Calculated properties

Crystal, Symmetry, Theory, Remark, Result
hexagonal Ba2LaMg3, "P63/mmc, No. 194", DFT (r2SCAN), -, size of the spin polarisation at Fermi level 25 %
orthorhombic Sr2Co2O5, "Ima2, No. 46", r2SCAN+U, -, size of the spin polarisation at Fermi level 77 %
rhombohedral tantalum(IV) telluride (TaTe2), "R3m, No. 160", r2SCAN+rVV10, -, size of the spin polarisation at Fermi level 17 %
orthorhombic CrCoP, "Pnma, No. 62", DFT (r2SCAN), -, size of the spin polarisation at Fermi level 0.0 %
orthorhombic K2NiBi2, "Cmcm, No. 63", DFT-PBE, -, size of the spin polarisation at Fermi level 74 %; lead of parallel spins over the best other order 2 meV per magnetic atom
beta-iron monoboride, -, DFT (r2SCAN), -, size of the spin polarisation at Fermi level 46 %
cubic Mn6Ni16P7, "Fm-3m, No. 225", DFT (r2SCAN), the magnetic order is undecided, size of the spin polarisation at Fermi level 47 %
hexagonal USeS, "P-62m, No. 189", DFT (r2SCAN), -, size of the spin polarisation at Fermi level 100 %
cubic Li2CoGe, "F-43m, No. 216", DFT (r2SCAN), -, size of the spin polarisation at Fermi level 15 %
MoCrC, Pna21, DFT (r2SCAN), -, size of the spin polarisation at Fermi level 0.0 %
monoclinic UCuSb2, "P21/m, No. 11", DFT (r2SCAN), -, size of the spin polarisation at Fermi level 68 %
tetragonal pentatitanium trisilicide (Ti5Si3), "I4/mcm, No. 140", DFT (r2SCAN), -, size of the spin polarisation at Fermi level 0.0 %